At the DFT-r2SCAN level, a Lu-for-La substitution in Cu₂La₂O₅ (Pbam, orthorhombic) (1 in 8) shows an electronic density of states near the Fermi level (within about 0.4 eV) of 0.250 states/eV per atom.
At the DFT-r2SCAN level, the Sc₂SbTe(112̄0) surface (P6₃/mmc, hexagonal) (6.1 Å film) shows a specific surface energy of 0.97 J/m2.
According to DFT-HSE06, a Si-for-As substitution in Ga₄P₂AsSb (Pm, monoclinic) (1 in 4) has a calculated largest gap near E_F of 0.505 eV and a calculated HOMO-LUMO gap of 0.000 eV.
At the MVS level, In7Te10 (R32) shows a calculated largest gap near E_F of 1.877 eV and a calculated HOMO-LUMO gap of 1.877 eV.
At the PBEsol+DMFT level, Ti₄GeC₂Bi (P6̄m2, hexagonal) shows a largest long-lived d-shell local moment in the paramagnetic state of 0.086 μB, an instantaneous d-shell moment (maximum over sites) of 1.586 μB and a mass enhancement m*/m of 1.120.
At the HISS level, the In₄P₂AsSb(112̄0) surface (P3m1, trigonal) (10.7 Å film) shows an EA of 3.79 eV.
According to DFT-r2SCAN, the HgCd₂Mg₂Te₅(100) surface (Imm2, orthorhombic) (9.2 Å film) has an ionization potential (IP) of 5.72 eV.
According to rev-vdW-DF2, Zr₂Ti₂Se₇Te (Pm, monoclinic) has a formation enthalpy of -1.19 eV/atom.